DFT results

Formula  Case  Functional  Remark  Quadrupole coupling C_Q of ²H [MHz]  Field-gradient asymmetry η
amorphous InGaZnO4 generated with a cooling rate of 3 K/ps  H atom (neighbours Ga at 1.72 Å (which has 3 O), In at 1.91 Å (4 O); nearest O at 2.51 and 2.55 Å; H at 2.27 Å) at an O vacancy holding two H (charge 0; as two H on metals; the missing O was bonded to 2 In, 1 Ga and 1 Zn; nearest metals Ga at 1.7 Å, Zn at 2.0 Å, In at 2.2 Å, In at 2.6 Å and Zn at 3.3 Å)  LAK on r2SCAN geometries  such values missed their lab check, which had only other elements; a learned potential made the glass  0.053  0.52